Simulation summary

At the HSE06-D3(BJ)//r2SCAN+rVV10 level, the etch step (*Si)2(*SiH)Si• + CH3Cl(g) → (*Si)2(*SiH)SiCl + CH3(g) (the dangling bond taking Cl from CH3Cl) on (2×1) Si(100) with one hydrogen atom chemisorbed on each atom of the surface dimers (supercell cross-section 1.18 nm²) (remark: not checked against measurements) shows an E$_{ads}$ of the reactant (negative if bound) of -0.28 eV, a ΣE(isolated products) − ΣE(isolated reactants) of -0.48 eV, a reaction energy from separated reactants to adsorbed products of -0.55 eV and an E$_{des}$ of the gaseous product of 0.07 eV.
At the RPBE//r2SCAN+rVV10 level, the reaction O-InMe(dmp)* + H2O → O-In(OH)(dmp)* + CH4 (co-reactant's ligand exchange; following O-H* + InMe2(dmp) → O-InMe(dmp)* + CH4; the grafted In is bonded to one O and one OH of the surface; dmp = 3-dimethylaminopropyl) on hydroxylated wurtzite ZnO(0001) (5.6 bridging OH nm⁻²) (periodic surface cell, 1.08 nm²) (remark: not checked against measurements; the polar slab has an unscreened field; the reference surface relaxed to a lower form) shows a reactant adsorption energy (negative if bound) of -0.40 eV and a best-site reaction energy including product desorption, from separated reactants to separated products (best of the sites found) of -1.47 eV.
At the r2SCAN+rVV10 level, the reaction O-SiH2(NEt2)* + OH → O-SiH(NEt2)(OH)* + H (ligand's substitution by a radical; following O-H* + SiH2(NEt2)2 → O-SiH2(NEt2)* + HNEt2; the grafted Si is bonded to one O of the surface) on α-cristobalite SiO2(101) with 4.9 single silanols per nm² (1.63 nm² cell) (remark: not checked against measurements; an electron probably moves on adsorption; the surface has already gained unpaired spins) shows a reactant adsorption energy (negative if bound) of -2.31 eV.
At the RPBE//r2SCAN+rVV10 level, the reaction CoCp(CO)2 → Co(C5H5)(CO)* + CO (neutral ligand's displacement) on hydroxylated monoclinic HfO$_2$(-111) with 2.3 terminal and 2.3 bridging OH/nm² (periodic surface cell, 1.31 nm²) (remark: not checked against measurements) shows a reactant adsorption energy (negative if bound) of 0.47 eV, an energy change on going from the separated reactants to the separated products of 1.73 eV, a best-site reaction energy including product desorption, from separated reactants to separated products (best of the sites found) of 1.79 eV, a reaction energy from separated reactants to adsorbed products, before desorption of 1.66 eV and a desorption energy of the volatile product of 0.07 eV.
According to HSE06-D3(BJ)//r2SCAN+rVV10, the ligand transfer F* + TiCl4 → Cl* + TiFCl3, which hands Cl to a top Zr atom (originally bonded to 6 F; already with 1 Cl in place of as many F) on β-phase ZrF$_4$(100) (1.54 nm^2 surface supercell) (remark: not checked against measurements) has a reactant adsorption energy before reaction (negative means binding) of -0.77 eV, an energy change of reaction, separated reactants to products after desorption of 0.24 eV, a reaction energy from the separated reactants to the adsorbed products, before desorption of -0.39 eV and an energy to desorb the gaseous product of 0.63 eV.
According to RPBE//r2SCAN+rVV10, the etch step (*Si)GeF3 + HF(g) → *SiH + GeF4(g) (HF breaking the last Ge-Si back bond; once the site has reacted with 2 F2) on Si0.5Ge0.5(100)-(2×1), with one F on each dimer atom (at the Ge that starts bonded to F at 1.70, F at 1.76, F at 1.76, F at 2.27 and Si at 2.37 Å, whose 2.37 Å bond breaks, 1.22 nm² cell) (remark: not checked against measurements; one random arrangement of the alloy) has an E$_{ads}$ of the reactant (negative if bound) of 0.10 eV.
According to RPBE//r2SCAN+rVV10, the etch step (*N)2Si(OH)2 + H2O(g) → (*N)Si(OH)3 + *NH (H2O breaking the Si-N back bond; once the site has reacted with 1 H2O) on β-Si3N4(10-10) with 4.5 NH2 and 4.5 NH per nm² (1.32 nm² cell) (remark: not checked against measurements) has an E$_{ads}$ of the reactant (negative if bound) of -0.26 eV, a reaction energy ΔE$_r$ (product relative to isolated reactants) of 0.24 eV and a reaction energy E$_{rxn}$ of product formation at the best site located, referenced to infinitely separated reactants of -0.02 eV.
According to RPBE//r2SCAN+rVV10, the etch step (*Ge)2(*GeH)GeBr + HF(g) → (*Ge)2GeBrF + *GeH2 (HF breaking the Ge-Ge dimer bond) on Ge(100)-(2×1), with one H on each dimer atom (1.28 nm² cell) (remark: not checked against measurements) has an E$_{ads}$ of the reactant (negative if bound) of -0.09 eV and a reaction energy ΔE$_r$ (product relative to isolated reactants) of 0.16 eV.
According to r2SCAN+rVV10, the reaction H2(g) + Cl* → H* + HCl(g) (exchange with a surface group; the molecule's H atom bonds to the surface group's Cl atom, and the rest of the molecule stays on the surface) at a surface Al atom on otherwise clean (110)-oriented AlSb surface (Sb-H at a neighbouring site, 1.61 nm² periodic surface cell) (remark: not checked against measurements; that state lies past the path's highest saddle) has a reactant adsorption energy (negative if bound) of -0.11 eV.
At the RPBE//r2SCAN+rVV10 level, the reaction GaCl3(g) → GaCl2* + Cl* (dissociative adsorption; GaCl2 goes to the P atom and Cl to the Ga atom) at two bonded surface atoms (bare Ga and bare P) on clean (110) surface of GaP (slab area 1.25 nm² per cell) (remark: not checked against measurements) shows an E$_{ads}$ before reaction (negative = bound) of -1.13 eV and a ΔE$_{rxn}$ (separated reactants → product) of -0.44 eV.
According to HSE06-D3(BJ)//r2SCAN+rVV10, the reaction HCl(g) → Cl* + H* (dissociative adsorption) at two atoms of one trimer (bare As and bare As) on clean GaAs(111)B-(2×2) surface (periodic surface cell, 1.66 nm²) (remark: not checked against measurements) has a reactant adsorption energy (negative if bound) of -0.40 eV, a ΔE$_{rxn}$ from the separated reactants to the product of 1.02 eV and an E$_{rxn}$ at the most stable site found (product vs. separated reactants) of 1.02 eV.
At the r2SCAN+rVV10 level, the reaction H2O → OH* + H* (dissociative adsorption) on Re(0001) clean surface (periodic surface cell, 1.05 nm²) (remark: not checked against measurements) shows a reactant adsorption energy (negative if bound) of -0.71 eV and a ΔE$_{rxn}$ from the separated reactants to the product of -1.79 eV.